Simulation summary

bare Ta(110) surface, HfCl4 adsorbed on a full inhibitor layer of aniline (bound by aniline → C6H6N* + ½ H2; 2.4 per nm²), less one molecule per cell,, 1.23 nm² cell by optB88-vdW//r²SCAN+rVV10 (remark: not checked against measurements) => molecular adsorption energy (negative if bound) -3.02 eV
bare Cu(111), tetrakis(dimethylamido)hafnium adsorbed on a full inhibitor layer of isopropanol (bound by iPrOH → C3H7O* + ½ H2; 3.4 per nm²), less one molecule per cell,, 1.48 nm² cell by optB88-vdW//r²SCAN+rVV10 (remark: not checked against measurements) => molecular adsorption energy (negative if bound) -1.13 eV
a-SiO2 (4.1 OH/nm²), bis(ethylcyclopentadienyl)ruthenium adsorbed on a full inhibitor layer of (tert-butyl)(dimethylamino)dimethylsilane (bound by SiMe2(tBu)(NMe2) + H* → SiC6H15* + C2H7N; 2.1 per nm²), 1.45 nm² cell by ωB97M-V//r²SCAN+rVV10 (remark: not checked against measurements; one patch of a glass that a learned potential made; the slab has a lower form) => molecular adsorption energy (negative if bound) -0.95 eV
clean TiN(100) surface, MoO2Cl2 adsorbed on a full inhibitor layer of 1,3-diisopropylimidazol-2-ylidene (bound by IiPr → C9H15N2* + ½ H2; 1.7 per nm²), less one molecule per cell,, 1.78 nm² cell by rev-vdW-DF2//r²SCAN+rVV10 (remark: not checked against measurements; its electronic state is in doubt) => molecular adsorption energy (negative if bound) -4.39 eV
bare W(110) surface, MoCl5 adsorbed on a full inhibitor layer of (3-aminopropyl)triethoxysilane (bound by APTES → SiC7H18NO2* + C2H5O*; 1.3 per nm²), less one molecule per cell,, 1.48 nm² cell by optB88-vdW//r²SCAN+rVV10 (remark: not checked against measurements; its electronic state is in doubt) => molecular adsorption energy (negative if bound) -6.51 eV
amorphous HfO2 with 6.7 OH per nm², (cyclopentadienyl)tris(dimethylamido)hafnium adsorbed on a full inhibitor layer of 1-octanethiol (bound by OctSH + OH* → C8H17S* + H2O; 4.2 per nm²), 1.19 nm² cell by r²SCAN+rVV10 (remark: not checked against measurements; one patch of a glass that a learned potential made) => molecular adsorption energy (negative if bound) -0.71 eV
OH/H-terminated Si(100)-(2×1) (one of each per dimer, all OH on the same side of the dimer row), tetrakis(dimethylamido)hafnium adsorbed on a full inhibitor layer of (dimethylamino)trimethylsilane (bound by SiMe3(NMe2) + H* → SiC3H9* + C2H7N; 3.4 per nm²), less one molecule per cell,, 1.18 nm² cell by optB88-vdW//r²SCAN+rVV10 (remark: not checked against measurements) => molecular adsorption energy (negative if bound) -1.14 eV
bare Ru(0001) surface, RuO4 adsorbed on a full inhibitor layer of butanoic acid (bound by nPrCOOH → C4H7O2* + ½ H2; 6.3 per nm²), less one molecule per cell,, 1.57 nm² cell by rev-vdW-DF2//r²SCAN+rVV10 (remark: not checked against measurements; it binds more strongly between the inhibitors; the adsorbed precursor is ionized, so this holds only at about one per cell) => molecular adsorption energy (negative if bound) -0.80 eV
bare Mo(110) surface, Mo(CO)6 adsorbed on a full inhibitor layer of 3-hexyne (bound by hexyne → C6H9* + ½ H2; 3.3 per nm²), 1.54 nm² cell by rev-vdW-DF2//r²SCAN+rVV10 (remark: not checked against measurements) => molecular adsorption energy (negative if bound) -0.39 eV
Cl/NH-terminated β-Si3N4(0001) (6.0 Cl nm⁻², 6.0 NH nm⁻²), tetrakis(ethylmethylamido)hafnium adsorbed, 1.50 nm² cell by optB88-vdW//r²SCAN+rVV10 (remark: not checked against measurements) => molecular adsorption energy (negative if bound) -0.90 eV
rutile SnO2(110) bearing 4.7 on-top (terminal) OH and 4.7 bridging OH per square nanometre, tricarbonyl(trimethylenemethane)ruthenium adsorbed on a full inhibitor layer of (dimethylamino)trimethylsilane (bound by SiMe3(NMe2) + H* → SiC3H9* + C2H7N; 2.3 per nm²), less one molecule per cell,, 1.29 nm² cell by HSE06-D3(BJ)//r²SCAN+rVV10 (remark: not checked against measurements; sensitive to the slab's thickness) => molecular adsorption energy (negative if bound) -0.76 eV
a-Al2O3 (7.2 OH/nm²), MoCl5 adsorbed on a full inhibitor layer of FC6H4NH2 (bound by FC6H4NH2 + OH* → C6H5NF* + H2O; 3.6 per nm²), less one molecule per cell,, 1.11 nm² cell by HSE06-D3(BJ)//r²SCAN+rVV10 (remark: not checked against measurements; includes a rearrangement of the surface; one patch of a glass that a learned potential made; the slab has a lower form) => molecular adsorption energy (negative if bound) -1.72 eV
amorphous WO3, OH coverage 4.1 nm⁻² (native WOx model), bis(ethylcyclopentadienyl)ruthenium adsorbed on a full inhibitor layer of 3-hexyne (bound by hexyne + H* → C6H11*; 2.7 per nm²), less one molecule per cell,, 1.46 nm² cell by r²SCAN+rVV10 (remark: not checked against measurements; one patch of a glass that a learned potential made) => molecular adsorption energy (negative if bound) -0.95 eV
bare cubic-phase TaN(100) with a distortion, bis(ethylcyclopentadienyl)ruthenium adsorbed, 1.54 nm² cell by rev-vdW-DF2//r²SCAN+rVV10 (remark: not checked against measurements; a structure isn't fully relaxed; its electronic state is in doubt; the ideal slab's distortion is peculiar to this cell) => molecular adsorption energy (negative if bound) -0.90 eV
hydroxylated hexagonal La2O3(0001), with 10.0 OH per nm², tricarbonyl(2,3-dimethylbutadiene)ruthenium adsorbed, 1.20 nm² cell by HSE06-D3(BJ)//r²SCAN+rVV10 (remark: not checked against measurements; the slab has a lower form; the surface has many forms, and lower ones may exist) => molecular adsorption energy (negative if bound) -1.03 eV
native cobalt oxide, modelled as wurtzite CoO(0001) with 5.7 bridging OH/nm², HfI4 adsorbed, 1.40 nm² cell by rev-vdW-DF2//r²SCAN+rVV10 (remark: not checked against measurements; includes a rearrangement of the surface; this method nearly closes the oxide's gap) => molecular adsorption energy (negative if bound) -3.64 eV
bare Rh(111) surface, bis(ethylcyclopentadienyl)ruthenium adsorbed, 0.99 nm² cell by RPBE//r²SCAN+rVV10 (remark: not checked against measurements; crowded by its periodic images; its electronic state is in doubt; r2SCAN+rVV10's magnetism here may be an artefact; the adsorbed molecule has a nearly broken bond) => molecular adsorption energy (negative if bound) 0.89 eV